Simulation summary

DFT-r2SCAN run on amorphous-phase Ga₂O₃, O atom (bonded to 3 Ga; 3.41 Å from the defect) at an O vacancy holding two H (charge +2; as one H on metal and a hydroxyl; the missing O was bonded to 3 Ga; nearest metals Ga at 1.8 Å, Ga at 1.8 Å, Ga at 2.6 Å, Ga at 3.1 Å and Ga at 3.5 Å) (remark: not checked against measurements; a learned potential made the glass; without the cell's charged background, about 0.2 eV higher per unit of positive charge; with the core hole its sign may differ) finished: initial-state O 1s core-level shift (CLS) from the mean O binding energy in the defect-free film = -0.20 eV, O 1s binding energy shift in the initial-state approximation, relative to the same atom without the defect = 0.38 eV